the aqueous GaCl2(H2O)-SbH2 + H3PO4 reaction (Ga–Sb cleavage, GaSb cluster model) (3 extra explicit H2O, [etchant] = 1 M, direct route, no adduct) was studied in PBE0-D3(BJ)/SMD//B3LYP-D4 (remark: this method missed its lab check; includes the metal's uptake of water; the metal may hold too few waters), where its Gibbs energy of the reactant complex relative to the separated reactants (25 °C) equals -0.3 kJ/mol, its Gibbs energy of the transition state relative to the separated reactants (Ga-O forms, Ga-Sb breaks and 2 H transfers, 25 °C) equals 98.8 kJ/mol and its Gibbs energy of the product complex relative to the separated reactants (25 °C) equals 6.3 kJ/mol.

Within DLPNO-CCSD(T)/CBS//B3LYP-D4 plus ωB97M-V/SMD solvation, the aqueous cleavage of the Si-Si bond of SiH3-SiH3 (a cluster model of silicon) by water (helped by F⁻) (3 extra explicit H2O, [etchant] = 1 M, direct route, no adduct) (remark: this method missed its lab check) is found to have a Gibbs energy of the reactant complex relative to the separated reactants (25 °C) of 31.3 kJ/mol, a Gibbs energy of the intermediate relative to the separated reactants (with the bond broken and a new group on the center, 25 °C) of 95.7 kJ/mol, a Gibbs energy of the second transition state relative to the separated reactants (3 H transfers, 25 °C) of 103.0 kJ/mol and a Gibbs energy of the product complex relative to the separated reactants (25 °C) of -48.5 kJ/mol.

the aqueous Si(OSiH3)2F-OSiH3 + H2SO4 reaction (Si–O cleavage, SiO2 cluster model) (associative reaction path, 1 M etchant as a preformed complex, 3 added explicit waters) was studied in r2SCAN-D4/SMD//B3LYP-D4 (remark: this method missed its lab check), where its Gibbs energy of the reactant complex relative to the separated reactants (25 °C) equals 35.1 kJ/mol, its Gibbs energy of the first transition state relative to the separated reactants (Si-O forms, 25 °C) equals 64.6 kJ/mol, its Gibbs energy of the first intermediate relative to the separated reactants (adduct, 25 °C) equals 58.8 kJ/mol, its Gibbs energy of the second intermediate relative to the separated reactants (adduct, 25 °C) equals 73.6 kJ/mol and its Gibbs energy of the product complex relative to the separated reactants (25 °C) equals 43.6 kJ/mol.

the aqueous cleavage of the B-O bond of B(OH)2-OSi(OH)3 (a cluster model of borosilicate glass) by water (helped by NH4⁺) (3 added explicit waters, c(etchant) = 1 mol/L, along the associative path) was studied in ωB97M-V/C-PCM//B3LYP-D4 (remark: this method missed its lab check), where its Gibbs energy of the reactant complex relative to the separated reactants (25 °C) equals 21.7 kJ/mol, its Gibbs energy of the first transition state relative to the separated reactants (B-O forms, 25 °C) equals 45.2 kJ/mol, its Gibbs energy of the first intermediate relative to the separated reactants (adduct, 25 °C) equals 43.1 kJ/mol, its Gibbs energy of the second intermediate relative to the separated reactants (adduct, 25 °C) equals 61.7 kJ/mol, its Gibbs energy of the third transition state relative to the separated reactants (B-O breaks and H transfer, 25 °C) equals 68.6 kJ/mol and its Gibbs energy of the product complex relative to the separated reactants (25 °C) equals 24.4 kJ/mol.